Calculations on C₁₂H₁₀Br₂N₂Zn in P1̄ with r2SCAN+rVV10 yield a shear modulus of 4.5 GPa, a Young's modulus of 12.1 GPa, a Poisson ratio of 0.35, a density of 2.15 g/cm³, a hydrostatic bulk modulus of 12.8 GPa and a universal anisotropy index of 2.0.

With r2SCAN, we obtain for Zn₃Ag₂Ca₂ in C2/m (remark: metallic, and in good metals electrons carry most of the heat) a bulk over shear modulus of 2.47, a longitudinal sound speed of 3.89 km/s, a transverse sound speed of 2.00 km/s, a mean sound speed of 2.23 km/s, a Debye temperature of 243 K and a minimum lattice thermal conductivity of 0.58 W/(m K).

With r2SCAN, we obtain for GaPtMg₂Ba in I4mm an absorption of a small sphere in water (400 to 700 nm) of 25 μm²/μm³ and an absorption of a small sphere in water (700 to 1350 nm) of 5.4 μm²/μm³.

With r2SCAN, we obtain for Hf₂CS in R3m a mean Bader basin volume (Hf) of 12.6 Å³, a mean Bader basin volume (C) of 14.0 Å³ and a mean Bader basin volume (S) of 20.2 Å³.

Calculations on ZnPtRh₂ in Cm with r2SCAN yield a plasma frequency of 5.21 eV, a rms Fermi velocity of 4.24 ×10⁵ m/s, a resistivity times mean free path of 8.73 ×10⁻¹⁶ Ω m², a lowest plasma frequency of 3.53 eV, a highest plasma frequency of 6.48 eV and a resistivity times mean free path along best axis of 5.73 ×10⁻¹⁶ Ω m².

With r2SCAN, we obtain for Mg2PdPt3Si4 in P-4m2 a volume of 16.2 Å³/atom.

Calculations on VHg₃Te₂F₆ in C2/m with r2SCAN+U yield a volume of 20.5 Å³/atom.

Calculations on ZrGaBa₂Te₅ in Cmc2₁ with r2SCAN+rVV10 yield an electrons per atom (filled shells, Ba 5p) of 6.0, a band centre from the Fermi level (filled shells, Ba 5p) of -14.22 eV, an electrons per atom (filled shells, Ga 4s) of 1.3, a band centre from the Fermi level (filled shells, Ga 4s) of -7.46 eV, an electrons per atom (filled shells, Ga 4p) of 1.9 and an electrons per atom (filled shells, Zr 4d) of 2.8.

With HSE06, we obtain for MgLi₂SiSe₄ in Pmn2₁ a theoretical least direct gap of 3.48 eV and a theoretical band gap with spin-orbit coupling of 3.47 eV.

With r2SCAN, we obtain for In₃Pt₂La₃ in P6̄2m a states at Fermi level with spin-orbit coupling of 0.66 per eV per atom.

With r2SCAN+U, we obtain for magnesium manganite in P2₁ a mean Bader charge (Mg) of 1.76 e, a mean Bader charge (Mn) of 1.80 e and a mean Bader charge (O) of -1.34 e.

With r2SCAN, we obtain for La3Cu2Ge3 in Cmcm an electrons per atom (filled shells, La 5d) of 2.1, a band centre from the Fermi level (filled shells, La 5d) of -2.28 eV, an electrons per atom (filled shells, La 4f) of 0.2, a band centre from the Fermi level (filled shells, La 4f) of -1.78 eV, an electrons per atom (filled shells, Cu 3d) of 9.7 and a band centre from the Fermi level (filled shells, Cu 3d) of -3.47 eV.

Calculations on niobium dioxide bromide in Pnma with r2SCAN+rVV10 yield a volume of 17.3 Å³/atom.

Calculations on Sr5CrN5 in C2/m with HSE06 yield a theoretical least direct gap of 0.77 eV and a theoretical band gap with spin-orbit coupling of 0.59 eV.

With r2SCAN, we obtain for GaTb in Cmcm a mean interband ε2 from 800 to 2500 nm of 23.

With r2SCAN, we obtain for Au₂Ag₅Pd₂ in P1̄ a formation energy of -0.10 eV/atom.